Computed values

Sc2S2Se (R-3m) was studied in rVV10, where its lowest zone-center optical phonon frequency (negative if imaginary) equals 79.27 cm⁻¹.

the scandium tungsten boride ScW2B4 (Immm) was studied in GGA-PBEsol, where its lowest zone-center optical phonon frequency (negative if imaginary) equals 156.4 cm⁻¹, its EPC constant λ equals 0.368 and its electronic MFP λ_e (T = 300 K) equals 11.11 nm.

Within r²SCAN, Cd4SSe2Te (Pmm2) is found to have a lowest zone-center optical phonon frequency (negative if imaginary) of 32.59 cm⁻¹.

the cesium potassium bromide CsK2Br3 (Immm) was studied in r²SCAN, where its lowest zone-center optical phonon frequency (negative if imaginary) equals 41.78 cm⁻¹, its one-third of the trace of the high-frequency dielectric tensor equals 2.449 and its long-wavelength index of refraction (isotropic average) equals 1.565.

Within GGA-PBEsol, the lithium aluminum sulfide LiAlS2 (R-3m) is found to have a lowest zone-center optical phonon frequency (negative if imaginary) of 194.7 cm⁻¹, an average lattice thermal conductivity at 300 K of 6.687 W/(m·K), a lattice thermal conductivity perpendicular to the c axis at 300 K of 8.838 W/(m·K), a κ_L,c(300 K) of 2.386 W/(m·K), a directionally averaged lattice thermal conductivity at 300 K without isotope scattering of 6.757 W/(m·K) and a one-third of the trace of the high-frequency dielectric tensor of 5.959.

Ge3Si11 (R3m) (+0.8% uniaxial strain along [1-100]) was studied in r²SCAN, where its lowest zone-center optical phonon frequency (negative if imaginary) equals 55.82 cm⁻¹.

Within GGA-PBEsol, Al6PAs4Sb (P3m1) (on the lattice of Ga6PAs4Sb) is found to have a lowest zone-center optical phonon frequency (negative if imaginary) of 37.55 cm⁻¹.

Within MACE-MPA-0 (machine-learned potential), B5N2As2Sb (R3m) is found to have a lowest zone-center optical phonon frequency (negative if imaginary) of 59.61 cm⁻¹.

PtAu2Zn3 intermetallic (P4/mmm) was studied in SG4, where its lowest zone-center optical phonon frequency (negative if imaginary) equals 52.54 cm⁻¹.

Ni4PdPt3 (I4/mmm) was studied in GGA-PBEsol, where its lowest zone-center optical phonon frequency (negative if imaginary) equals 53.30 cm⁻¹.

In3Ga3As2Bi4 (Pmm2) was studied in r²SCAN (remark: metallic, and in good metals electrons carry most of the heat; the lattice part leaves out scattering by electrons, so may be too high), where its lowest zone-center optical phonon frequency (negative if imaginary) equals 19.26 cm⁻¹, its average lattice thermal conductivity at 300 K equals 2.988 W/(m·K) and its directionally averaged lattice thermal conductivity at 300 K without isotope scattering equals 2.996 W/(m·K).

VGeO4 (I-4) (-1% uniaxial strain along [001]) was studied in HISS, where its lowest zone-center optical phonon frequency (negative if imaginary) equals 127.0 cm⁻¹.

Al2InB2N5 (Imm2) (+3% uniaxial strain along [001], other dimensions held) was studied in GGA-PBEsol, where its lowest zone-center optical phonon frequency (negative if imaginary) equals 128.8 cm⁻¹.

Within PET-OMat-S (machine-learned potential), HfTi3Zn2 (P4mm) is found to have a lowest zone-center optical phonon frequency (negative if imaginary) of 94.27 cm⁻¹.

Within SevenNet-l3i5 (machine-learned potential), the rubidium sodium thorium oxide Rb2Na2ThO4 (C2/m) is found to have a lowest zone-center optical phonon frequency (negative if imaginary) of 60.71 cm⁻¹.

BeBa3N2Se (P4/mmm) was studied in LDA, where its lowest zone-center optical phonon frequency (negative if imaginary) equals -135.6 cm⁻¹.